Computed values

PET-OMat-S (machine-learned potential) gives rhombohedral Ba1 Cu2 Rh1 in R3m a C44 of 7.78 GPa and a Poisson's ratio (Hill) of 0.334.